First-principles data

[GGA-PBEsol] Co in Fm-3m, in tension along [110], other stresses relaxed: relative change in volume ΔV/V0 under 1% tensile strain = 0.4 %, relative change in volume ΔV/V0 under 2.5% tensile strain = 1.1 %, relative change in volume ΔV/V0 under 5% tensile strain = 1.9 %